OH-covered a-SiO₂ with 4.1 OH sites per nm², reaction O-H* + O-Ta(OEt)4* → (O)2Ta(OEt)3* + EtOH (later ligand exchange; following O-H* + Ta(OEt)5 → O-Ta(OEt)4* + EtOH; the grafted Ta is bonded to one O and one OH of the surface), computational cell spanning 1.45 nm^2; r2SCAN+rVV10 (remark: not checked against measurements; one patch of a glass that a learned potential made); energy of reaction including desorption of the gaseous product 0.83 eV; reaction energy to the separated products, at the best site found 0.74 eV; surface reaction energy before desorption of the gaseous product -0.20 eV; volatile by-product desorption energy 1.03 eV
fluorinated bixbyite Y₂O₃(111) slab with a bridging F surface density of 3.1 nm⁻², etch step *YF2 + *O + HF(g) + HF(g) → *YF2-F + *O-H + HF(g) (HF splitting its H-F bond over YF2 and O, with a second HF as the proton's relay), lateral cell size: 1.94 nm²; HSE06-D3(BJ)//r2SCAN+rVV10 (remark: not checked against measurements); overall reaction energy (isolated reactants to isolated products) -1.59 eV; ΔE_rxn (separated reactants → separated products, best site found) -1.59 eV
Si₀.₅Ge₀.₅(100)(2×1) with two Cl per dimer (one on each atom), etch step (*Si)SiCl3 + *Ge-Cl → *Si-*Ge + SiCl4(g), where the two that stay were already bonded before the step (SiCl4 leaving, with a neighbour's Cl; once the site has reacted with 2 HCl), before its 2.38 Å bond breaks, the reacting Si has bonded neighbors Cl at 2.04, 2.04, 2.04 Å and Si at 2.38 Å, simulation cell area 1.22 nm²; rev-vdW-DF2//r2SCAN+rVV10 (remark: not checked against measurements; includes the strain of a crowded layer; may include the relief of strain in an etched pit; one random arrangement of the alloy); reaction energy to the adsorbed final state, before desorption 0.48 eV
the reaction SiH3Cl* → SiH3* + Cl* on Si-terminated tetragonal WSi2(112) precovered with 14.5 Si per nm², 1.24 nm² cell; RPBE//rev-vdW-DF2 (remark: not checked against measurements; the surface itself rearranges; the layer rearranges into a lower form than its reference; an adsorbed state may be short-lived; the search may have missed a lower arrangement of the layer); reaction energy with each species adsorbed separately -1.30 eV
Ta(CH₃O)₅(NH₃)(ads) → Ta(CH₃O)₅(NH₂)(ads) + H(ads) on ε-TaN(10-11) (N termination); optB88-vdW//rev-vdW-DF2 (remark: this method puts whole depositions too far uphill); reaction energy with each species adsorbed separately -0.45 eV
hydroxylated m-HfO₂(-111) (2.3 terminal OH nm⁻², 2.3 bridging OH nm⁻²), reaction O-H* + WCl5 → O-WCl4* + HCl (first ligand exchange), 1.31 nm² simulation cell; r2SCAN+rVV10 (remark: not checked against measurements); reaction energy ΔE, separated reactants → separated products -2.35 eV; reaction energy excluding product desorption (separated reactants to adsorbed products) -3.05 eV; energy of desorption of the gaseous product 0.70 eV
the reaction Al(EtCp)Cl* → Al(EtCp)* + Cl* on Al/Ru-terminated RuAl(110); rev-vdW-DF2 (remark: this method puts whole depositions too far uphill; an adsorbate's ring lies on the surface, and has nearly left its metal); reaction energy with each species adsorbed separately 0.35 eV
the reaction Al(N(CH3)2)F2* → Al(N(CH3)2)F* + F* on Al-terminated Ni2Al3(10-11); optB88-vdW//rev-vdW-DF2 (remark: this method puts whole depositions too far uphill); reaction energy with each species adsorbed separately 0.41 eV
Ga₂O₃ in non-crystalline form, reaction Ga-O + HCl → Ga-Cl + H-O of one molecule with one Ga-O bond, single site chosen for a low-energy TS and product: bond length 1.79 Å, Ga under attack bound to 4 O, departing O bound to 2 Ga with a bond angle of 103°; PBE0-D3(BJ) on r2SCAN+rVV10 geometries (remark: the same calculation in r2SCAN+rVV10 missed its lab check on reaction energies; a learned potential made the glass; other bonds change too; the search is unsure in glasses with a metal; the molecule falls apart with no barrier; the attacked bond doesn't fully break); overall reaction energy from the free gas molecule and guest-free glass to the product (negative if downhill) -1.65 eV
In₂O₃ in non-crystalline form, reaction In-O + CH3OH → In-OCH3 + H-O of one molecule with one In-O bond, 3 typical bonds, averaged; rev-vdW-DF2 on r2SCAN+rVV10 geometries (remark: the same calculation in r2SCAN+rVV10 missed its lab check on reaction energies; a learned potential made the glass; the search is unsure in glasses with a metal; many such bonds gave no path; at some sites the attacked bond doesn't fully break; at some sites it includes a lasting rearrangement of the glass); overall reaction energy from the free gas molecule and guest-free glass to the product (negative if downhill) 3.60 eV
bond-breaking step N₂O* → NO* + nitrogen adatom on ruthenium (0001) with a preadsorbed C₂H₅ density of 4.9 nm⁻², periodic surface cell of 1.02 square nanometres; r2SCAN+rVV10//rev-vdW-DF2 (remark: not checked against measurements; the layer has a lower arrangement that the search missed; the search may have missed a lower arrangement of the layer); reaction energy with each species adsorbed separately -2.26 eV
the reaction O3* → O2* + O* on Rh(111) precovered with 9.9 O per nm², 1.01 nm² cell; r2SCAN+rVV10//rev-vdW-DF2 (remark: not checked against measurements; the layer rearranges into a higher form than its reference, and a lower one may exist; it may split as it lands; the search may have missed a lower arrangement of the layer; the slab's lower magnetic state isn't used); reaction energy with each species adsorbed separately -1.81 eV
five-coordinate site of α-AlF₃(01-12), ligand transfer F* + HBr → Br* + HF, which hands Br to a top Al atom (originally bonded to 5 F), in-plane supercell area: 1.92 nm2; RPBE//r2SCAN+rVV10 (remark: not checked against measurements; the ligand ends on another atom); overall reaction energy, separated reactants to separated products 0.48 eV
fluorinated α-Al2O3(0001), with 15.3 F per nm², ligand transfer F* + SiFCl3 → Cl* + SiF2Cl2, which hands Cl to a top Al atom (originally bonded to 3 O and 3 F), 1.37 nm² cell; ωB97M-V//r2SCAN+rVV10 (remark: not checked against measurements; a surface atom is also pulled from its site); E(adsorbed products) − E(separated reactants) 1.74 eV
amorphous SiCN:H dielectric whose H atomic fraction is 21% (represented by Si₄₆N₃₂C₂₆H₂₈), reaction Si-H + HCl → Si-Cl + H2 of one molecule with one Si-H bond, 3 typical bonds, averaged; r2SCAN on r2SCAN+rVV10 geometries (remark: the same calculation in r2SCAN+rVV10 missed its lab check on reaction energies; the glass is a bond-switching model; this glass's gap and easiest reactions may be those of defects; many such bonds gave no path); reaction energy ΔE (from the isolated molecule and bare glass, byproduct released as gas, negative if favorable) -0.70 eV
a-SiOₓ (x = 1.75, Si₄₀O₇₀ model), reaction Si-Si + NH3 → Si-NH2 + H-Si of one molecule with one Si-Si bond, breaking one 2.37 Å bond picked to give a low-energy transition state, where the target Si bonds to 3 O and 1 Si and the outgoing Si to 3 O and 1 Si, making angles of 107°, 110° and 112° with the bond being broken; rev-vdW-DF2 on r2SCAN+rVV10 geometries (remark: the same calculation in r2SCAN+rVV10 missed its lab check on reaction energies; the glass is a bond-switching model); overall reaction energy from the free gas molecule and guest-free glass to the product (negative if downhill) -0.49 eV
clean (111) surface of Pt, reaction N2H4 → NH2* + NH2* (dissociative adsorption), 1.07 nm² simulation cell; rev-vdW-DF2//r2SCAN+rVV10 (remark: not checked against measurements; a structure isn't fully relaxed; its electronic state is in doubt); reaction energy relative to the separated reactants -1.05 eV
MgF₂ (110), ligand transfer F* + SnCl4 → Cl* + SnFCl3, which hands Cl to a top Mg atom (originally bonded to 5 F), in-plane supercell area: 1.58 nm2; HSE06-D3(BJ)//r2SCAN+rVV10 (remark: not checked against measurements; the product has a lower form); overall reaction energy, separated reactants to separated products 1.48 eV; ΔE_des of the gaseous product 2.37 eV
the reaction SiBr3N(CH3)2* → SiBr2N(CH3)2* + Br* on Si/Ti-terminated C54-TiSi2(131) (axes a < b < c); r2SCAN+rVV10//rev-vdW-DF2 (remark: not checked against measurements; a bond is so stretched that an adsorbate may be little more than its pieces); reaction energy with each species adsorbed separately -2.32 eV
InGaZnO₄ in non-crystalline form, reaction Zn-O + NH3 → Zn-NH2 + H-O of one molecule with one Zn-O bond, one representative 1.97 Å bond forming angles of 92°, 115° and 139° at O, with 5 O ligands on the attacked Zn and 1 Zn and 3 In on the leaving O; r2SCAN+rVV10 (remark: this method missed its lab check on reaction energies; a learned potential made the glass; other bonds change too; the search is unsure in glasses with a metal; the attacked bond doesn't fully break); overall reaction energy from the free gas molecule and guest-free glass to the product (negative if downhill) 1.43 eV
CHCHCHCHCCH* → CHCHCCHCCH* + H* on Ir(100); RPBE//rev-vdW-DF2 (remark: not checked against measurements); reaction energy with each species adsorbed separately -0.01 eV
TiO₂ in non-crystalline form, reaction Ti-O + H2S → Ti-SH + H-O of one molecule with one Ti-O bond, attack at the Ti of one TiO6 unit, 1.94 Å bond taken as typical, leaving O shared by 3 Ti at 113° and 134° to this bond; PBE0-D3(BJ) on r2SCAN+rVV10 geometries (remark: the same calculation in r2SCAN+rVV10 missed its lab check on reaction energies; a learned potential made the glass; other bonds change too; the search is unsure in glasses with a metal; the molecule splits at another bond first); overall reaction energy from the free gas molecule and guest-free glass to the product (negative if downhill) 1.47 eV
SiH₃Br* scission to SiH₂Br* + H* on Si-terminated ZrSi₂ (021) (axis convention c < a < b); RPBE//rev-vdW-DF2 (remark: not checked against measurements); reaction energy with each species adsorbed separately -1.08 eV
reaction Al(N(CH3)2)Cl2* → Al(N(CH3)2)Cl* + Cl* on Al/Cu-terminated η2-CuAl(001) (axes b < c < a); optB88-vdW//rev-vdW-DF2 (remark: this method puts whole depositions too far uphill); reaction energy with each species adsorbed separately -0.01 eV
fivefold site on the (100) surface of ScF₃, ligand transfer F* + Sn(acac)2 → acac* + SnF(acac), which hands acac to a top Sc atom (originally bonded to 5 F), in-plane supercell area: 1.62 nm2; rev-vdW-DF2//r2SCAN+rVV10 (remark: not checked against measurements; the product has a lower form); overall reaction energy, separated reactants to separated products 0.35 eV; ΔE_des of the gaseous product 1.84 eV
slab of Si(111) whose top-layer atoms are each capped with one H, etch step (*Si)3SiBr + HCl(g) → (*Si)2SiBrCl + *SiH (HCl breaking the Si-Si back bond), lateral cell size: 1.15 nm²; r2SCAN+rVV10 (remark: not checked against measurements; other bonds change too; the product probably lies well above its usual form); reaction energy from separated reactants to product 1.34 eV
H-terminated Ge(110), reaction H* + H* → H2(g) (recombinative desorption) at two top atoms that face each other across a trough (Ge-H and Ge-H), 1.36 nm² simulation cell; HSE06-D3(BJ)//r2SCAN+rVV10 (remark: not checked against measurements); overall reaction energy, products separated 1.74 eV; surface reaction energy excluding product desorption 1.69 eV; energy of desorption of the gaseous product 0.05 eV
reaction HfCp2Cl2* + SiCl3* → HfCp2Cl* + SiCl4* on Si-terminated HfSi(210) (axes b < c < a); RPBE//rev-vdW-DF2 (remark: this method puts whole depositions too far uphill); reaction energy with each species adsorbed separately 2.22 eV
the reaction AlH3Cl* → AlH2Cl* + H* on Al-terminated NiAl(100); r2SCAN+rVV10//rev-vdW-DF2 (remark: this method puts whole depositions too far uphill); reaction energy with each species adsorbed separately 0.05 eV
the reaction SiH3N(CH3)2* → N(CH3)2* + SiH3* on Mo(111); rev-vdW-DF2 (remark: not checked against measurements); reaction energy with each species adsorbed separately -1.42 eV
amorphous MgSiO3, reaction Mg-O + NH3 → Mg-NH2 + H-O of one molecule with one Mg-O bond, at one 1.91 Å bond picked for a low transition state, with the attacked Mg bonded to 5 O, and the leaving O to 1 Si and 2 Mg at angles of 88° and 170° to the bond; r2SCAN+rVV10 (remark: this method missed its lab check on reaction energies; a learned potential made the glass; other bonds change too; the search is unsure in glasses with a metal; the attacked bond doesn't fully break); overall reaction energy from the free gas molecule and guest-free glass to the product (negative if downhill) -0.32 eV
bare GaN(10-10), reaction Si2Cl6 → SiCl3* + SiCl3* (dissociative adsorption; SiCl3 = trichlorosilyl), computational cell spanning 0.99 nm^2; RPBE//r2SCAN+rVV10 (remark: not checked against measurements); reaction energy relative to the separated reactants -0.63 eV